Computed values

isolated slab with 6 metal-atom layers built from bulk P21/c ZrO2 in the (-111) orientation, 2 substitutional Y (Zr site, central layers) and 1 V_O per 44 Å² supercell, clean slab | r2SCAN+rVV10 (remark: not checked against measurements) | solution energy (taking up bixbyite Y2O3 and giving off monoclinic ZrO2) 0.698 eV per Y | magnitude of the change on doping in the vacuum-level step 0.40 eV